Computed values

bare Cu(111) slab, surface Cu atom (bonded to 9 Cu, and to Al of the adsorbate; 0.1 Å below the adsorbate-free surface's top heavy atom) beside intact adsorbed Al(OMe)3, adsorbate coverage of 1.14 per nm² / RPBE ΔSCF on r²SCAN+rVV10 geometries (remark: its lab check passed, but had no case like this) / Cu 2p3/2 binding energy (referenced to the Fermi level, calibrated to one measured line): 932.98 eV / XPS chemical shift of Cu 2p3/2 from the substrate component: 0.17 eV